Formula  Symmetry  Case  Theory  Remark  Result
NiIr$_{2}$Zr  #123  -  MS1  -  electronic DOS in a window of about ±0.4 eV centered on the Fermi energy 0.712 states/eV per atom
Fe$_{3}$VZr$_{2}$  #194  -  DFT (r2SCAN)  doubtful  electronic DOS in a window of about ±0.4 eV centered on the Fermi energy 0.811 states/eV per atom; spin polarisation of the electronic states near the Fermi level 14.65 %; highest spin magnetic moment among all atomic sites 2.442 μ_B
CaMg8Al4  C2/m  neutral Ca interstitial, 26-atom cell  AM05  -  electronic DOS in a window of about ±0.4 eV centered on the Fermi energy 0.443 states/eV per atom
Al$_{2}$CoRu  #25  neutral Ru$_{Co}$ (next to 8 Al, 4 Co and 2 Ru), supercell of 24 atoms  DFT (PBEsol)  -  electronic DOS in a window of about ±0.4 eV centered on the Fermi energy 0.628 states/eV per atom
CaCuBi  P63mc  -  DFT (PBEsol)  -  electronic DOS in a window of about ±0.4 eV centered on the Fermi energy 0.111 states/eV per atom
YbCsS$_{2}$  #194  Cl$_{S}$, 1-in-16 replacement  DFT (r2SCAN)  doubtful  electronic DOS in a window of about ±0.4 eV centered on the Fermi energy 2.907 states/eV per atom
Ni$_{5}$PdFe$_{4}$Mn$_{2}$  #10  neutral V$_{Fe}$ (next to 2 Fe, 2 Mn and 8 Ni), supercell of 24 atoms  hybrid DFT (HSE06)  -  electronic DOS in a window of about ±0.4 eV centered on the Fermi energy 0.395 states/eV per atom; spin polarisation of the electronic states near the Fermi level -43.17 %; net spin magnetic moment per cell 44.17 μ_B; highest spin magnetic moment among all atomic sites 3.965 μ_B
Co$_{3}$Si  #194  -  DFT-LDA  -  electronic DOS in a window of about ±0.4 eV centered on the Fermi energy 1.388 states/eV per atom